Calculated properties

Compound; Space group; System; Method; Result
mohite (dicopper tin trisulfide); -; (001) slab, outermost layer 2 Cu, subsurface Sn; r2SCAN meta-GGA; work function 4.46 eV
Au2(Se2O5)(SeO3)2; C2/c; O_i center; r2SCAN with HSE06 band edges; "zero phonon line (electron capture at charge +1) 2.49 eV; relaxation energy (electron capture at charge +1) 2.13 eV"